orthorhombic WMn2B4 in Immm, #71, (114) face by DFT (r2SCAN) => vacuum work function 4.4 eV
tetragonal Mn2CrO6 in P42/mnm, #136, (100) face by DFT (r2SCAN) => surface energy 1.4 J m⁻²
rhombohedral Na2FeIrO6 in R3, #146 by r2SCAN+U (remark: the magnetic order is undecided) => largest atomic magnetic moment 3.78 μB, spontaneous magnetization 0.29 T
triclinic Ga2AlSbTe6 in P1, #1, NM calculation by r2SCAN+rVV10 => formation energy -0.3 eV atom⁻¹
monoclinic Co2Au2Se5 in P2/m, #10 by r2SCAN+rVV10 => crystallographic density Dx 8.40 g/cc, decomposition energy (negative if stable) 77 meV/atom, E_coh 3.64 eV atom⁻¹, density of states at the Fermi level 0.22 per eV per atom
orthorhombic Sr3Co2O5Br2 in Imm2, #44 by r2SCAN+U+rVV10 => B0 54 GPa
V4MnFe2 in I4/mmm by DFT (r2SCAN) => crystallographic density Dx 6.99 g/cc, decomposition energy (negative if stable) 15 meV/atom, E_coh 4.58 eV atom⁻¹, density of states at the Fermi level 0.64 per eV per atom
orthorhombic Nb5B2N2 in Cmmm, #65 by DFT (r2SCAN) => formation energy -0.9 eV atom⁻¹
monoclinic PdGeSb2S6 in C2/m, #12 by r2SCAN+rVV10 => formation energy -0.3 eV atom⁻¹
Th3SbAs3 in P213 by r2SCAN+rVV10 => crystallographic density Dx 9.42 g/cc, decomposition energy (negative if stable) 41 meV/atom, E_coh 5.81 eV atom⁻¹
Mn4Co8Si2AsP in P4/mmm by DFT (r2SCAN) => volume 11 A^3/atom
tetragonal ZnNiRuO4 in P4122, #91 by r2SCAN+U => B0 187 GPa
orthorhombic TiSO4 in Fmm2, #42 by r2SCAN+U+rVV10 => calculated lowest direct bandgap 0.89 eV
trigonal Co2Ni in P-3m1, #164, (10-10) face by r2SCAN+rVV10 => surface energy 3.0 J m⁻²
tetragonal Y4Zr4O5N4I6 in P-4m2, #115 by hybrid DFT (HSE06) => calculated lowest direct bandgap 2.43 eV, calculated E_gap with SO coupling 2.18 eV
CsSrSi2NH6F22 in P1, start: r²SCAN by derived from DFT (r2SCAN) => energy gap Eg of the r²SCAN calculation used as input to G₀W₀ 4.76 eV
monoclinic TcClF3 in P21, #4 by r2SCAN+rVV10 => calculated lowest direct bandgap 2.03 eV
NiScSe in Immm by r2SCAN+rVV10 => volume 19 A^3/atom
tetragonal NaCr4N4 in I4/m, #87, double counting: fixed, bands: r2scan, kelvin: 600 by r2SCAN+DMFT at 600 K with a fixed double counting, paramagnetic => DMFT bandgap Eg in the PM phase 0.0 eV, mass enhancement m*/m from DFT+DMFT 1.46, γ_DMFT per f.u. 19.6 mJ/(mol K²), largest screened local moment along one axis from paramagnetic DMFT 0.39 μB, largest DMFT instantaneous on-site magnetic moment (z component) 1.98 μB
orthorhombic Cd2AsSe4F in Pnnm, #58 by r2SCAN+rVV10 => formation energy -0.7 eV atom⁻¹
SrCuScF6 in C2/m by DFT (r2SCAN) => formation energy -3.5 eV atom⁻¹
monoclinic ZnGeSiO5 in Pc, #7 by DFT (r2SCAN) => crystallographic density Dx 3.41 g/cc, E_coh 5.19 eV atom⁻¹
orthorhombic Sr2Zn2SiN4 in P212121, #19 by the learned potential PET-MAD, at its own relaxed structure and not DFT's => volume V after geometry optimisation with a machine-learned force field 17.35 A^3/atom, MLIP formation energy (MLIP-relaxed structures) -0.689 eV atom⁻¹, ML-potential decomposition energy (negative if stable, all structures relaxed with the same potential) 178 meV/atom
MgMn5Ti(PO4)6 in P1 by r2SCAN+U (remark: the magnetic order is undecided) => magnetic moment per atom 0.4 μB/atom
monoclinic BaCoInO4 in P21/m, #11 by r2SCAN+U => largest atomic magnetic moment 1.73 μB, spontaneous magnetization 0.00 T, magnetic energy difference ΔE = E_other − EFM (lowest-energy other order) -48 meV per magnetic atom
triclinic Cu3HfO5 in P1, #1 by DFT (r2SCAN) => magnetic moment per atom 0.0 μB/atom
tetragonal Co4Rh5Be3 in P4/mmm, #123, double counting: fixed, bands: r2scan, kelvin: 600 by r2SCAN+DMFT at 600 K with a fixed double counting, paramagnetic => DMFT bandgap Eg in the PM phase 0.0 eV, largest screened local moment along one axis from paramagnetic DMFT 0.88 μB, largest DMFT instantaneous on-site magnetic moment (z component) 1.67 μB
Sr4CoN3 in Cmmm by DFT (r2SCAN) => crystallographic density Dx 4.33 g/cc, decomposition energy (negative if stable) 95 meV/atom, E_coh 3.88 eV atom⁻¹
cubic Ti2MnCo in Fm-3m, #225, double counting: fixed, bands: pbesol, kelvin: 600 by PBEsol+DMFT at 600 K with a fixed double counting, paramagnetic => DMFT bandgap Eg in the PM phase 0.0 eV, mass enhancement m*/m from DFT+DMFT 1.35, γ_DMFT per f.u. 6.4 mJ/(mol K²), DMFT persistent local moment 0.19 μB, instantaneous local moment from dynamical mean-field theory 1.81 μB
rhombohedral Ga2V2S5 in R3m, #160 by DFT (r2SCAN) => crystallographic density Dx 3.79 g/cc, decomposition energy (negative if stable) -3 meV/atom, E_coh 4.37 eV atom⁻¹
monoclinic Sr2CuNiCoFeN4 in P21/m, #11 by DFT (r2SCAN) => volume 15 A^3/atom
monoclinic ZrWO2N2 in P21, #4 by hybrid DFT (HSE06) => calculated energy band gap 2.5 eV